| Compound | System | Method | Remark | Result |
|---|---|---|---|---|
| SiCl/NbSi2(10-12) adlayer system with Si termination | 1.53 nm² cell | rev-vdW-DF2 | the surface itself rearranges | work function (5.2 per nm²) 5.43 eV; mean Bader charge per adsorbate (5.2 per nm²) -0.21 e; work function (6.5 per nm²) 5.45 eV; mean Bader charge per adsorbate (6.5 per nm²) -0.16 e; work function (10.4 per nm²) 5.39 eV; mean Bader charge per adsorbate (10.4 per nm²) -0.11 e |
| CH-covered Ru(10-15) | 1.35 nm² cell | rev-vdW-DF2 | - | work function (13.3 per nm²) 3.93 eV; mean Bader charge per adsorbate (13.3 per nm²) -0.46 e; work function (14.8 per nm²) 3.75 eV; mean Bader charge per adsorbate (14.8 per nm²) -0.44 e |